hybrid DFT (HSE06) predicts that Mg2ZnSb2 (No. 72) (remark: doubtful: it includes the strain energy of another functional's geometry) has an E_f of -0.30 eV atom⁻¹.
DFT (r2SCAN) gives ordered Hf0.75Ti0.25Fe (No. 123) an E_f of -0.13 eV atom⁻¹.
BEEF-vdW gives Sb2SeTe2 (R3m) (remark: doubtful: it includes the strain energy of another functional's geometry) an E_f of -0.16 eV atom⁻¹.
DFT (r2SCAN) gives Be8HfNb3 (No. 69) an E_f of -0.21 eV atom⁻¹.
DFT (PBEsol) gives Ti2Au2AlTl (No. 115) an E_f of -0.28 eV atom⁻¹.
vdW-DF-C09 gives ordered W0.5Mo0.5O3 (No. 160) (remark: doubtful: it includes the strain energy of another functional's geometry) an E_f of -2.25 eV atom⁻¹.
r2SCAN+D3(BJ) predicts that MgCd2ZnO4 (Pmm2) has an E_f of -1.62 eV atom⁻¹.
r2SCAN+D3(BJ) gives NbPt3S3Se5 (No. 156) an E_f of -0.58 eV atom⁻¹.
optB88-vdW predicts that FGT (No. 194) (remark: doubtful: it includes the strain energy of another functional's geometry) has an E_f of -0.10 eV atom⁻¹.
DFT (PBEsol) gives Hf3CN2 (C2/m) (C2/m order with 50% unlike pairs) an E_f of -1.71 eV atom⁻¹.
hybrid DFT (HSE06) gives ScAuAl (No. 189) an E_f of -0.84 eV atom⁻¹.
SevenNet-l3i5 (machine-learned potential) predicts that NbPt (No. 129) has an E_f of -0.54 eV atom⁻¹.